cubic Ti3Cu (Pm-3n, #223) by r2SCAN → formation energy -0.05 eV/atom
Co5AlSi2 (Immm) by PBEsol → formation energy -0.46 eV/atom
Hf2GeO6 (P21/c), no spin by r2SCAN → formation energy -3.11 eV/atom
Ta6P (Cmcm), no spin by r2SCAN+rVV10 → formation energy -0.40 eV/atom
YScO2(O2) (C2/m), no spin by r2SCAN → formation energy -3.15 eV/atom
orthorhombic BiAlSe2F4 (Cmme, #67) by r2SCAN+rVV10 → formation energy -2.32 eV/atom
CaNiMoO4(O2) (Pc) by r2SCAN+U → formation energy -1.99 eV/atom
rhombohedral TlSr4Hf12TaO32 (R-3, #148) by HSE06 → formation energy -3.36 eV/atom
cubic Fr2AgGaF6 (Fm-3m, #225) by HSEsol → formation energy -2.54 eV/atom
triclinic YNbF6 (P-1, #2) by r2SCAN → formation energy -3.72 eV/atom
triclinic Al2B (P-1, #2) by r2SCAN → formation energy 0.03 eV/atom
orthorhombic Ti4CN2 (Pnma, #62), spin-paired calculation by r2SCAN+rVV10 → formation energy -1.55 eV/atom
triclinic MnFeO2(OH) (P-1, #2) by r2SCAN+U+rVV10 → formation energy -1.58 eV/atom
double perovskite La2FeIrO6 by r2SCAN+U → formation energy -2.59 eV/atom
triclinic Au2ZrTiO5 (P-1, #2) by r2SCAN+U → formation energy -2.35 eV/atom
monoclinic CoRh3O6 (C2/m, #12) by r2SCAN+U → formation energy -0.94 eV/atom
tetragonal VNi6Si (P4/mmm, #123) by r2SCAN → formation energy -0.31 eV/atom
monoclinic LaSbO4 (P21/c, #14) by r2SCAN+rVV10 → formation energy -2.63 eV/atom
tetragonal Ag2Zn3SiAs4 (I-42m, #121) by r2SCAN+rVV10 → formation energy 0.03 eV/atom
InRhF6 (R-3) by r2SCAN → formation energy -2.30 eV/atom
monoclinic Cu3CdSbS5 (P21, #4) by r2SCAN+rVV10 → formation energy -0.37 eV/atom
SrY3HfN5 (P2/m) by r2SCAN → formation energy -1.80 eV/atom
rhombohedral Cs3Cu2Br9 (R-3c, #167) by r2SCAN → formation energy -1.05 eV/atom
monoclinic Sr4Y4Mn2Fe2GaZr3O24 (Cc, #9) by r2SCAN → formation energy -3.08 eV/atom
monoclinic K2CuMn2HS4 (C2/m, #12) by r2SCAN → formation energy -0.98 eV/atom
tetragonal TiCo8 (I4/mmm, #139) by r2SCAN → formation energy -0.05 eV/atom
rhombohedral Y4Co3IO14 (R-3m, #166) by r2SCAN+U → formation energy -2.30 eV/atom
orthorhombic Nb2VO5 (Cmcm, #63) by r2SCAN+U → formation energy -2.48 eV/atom
monoclinic CoSbO2(PO4) (P21/c, #14) by r2SCAN+U+rVV10 → formation energy -1.88 eV/atom
CaYCuO3 (P21/c) by r2SCAN → formation energy -2.78 eV/atom
Tutton salt Tl2Mn(SO4)2·6H2O by r2SCAN+U+rVV10 → formation energy -1.32 eV/atom
monoclinic Ni2Zr(CN2)N2 (P21/c, #14) by r2SCAN+rVV10 → formation energy -0.50 eV/atom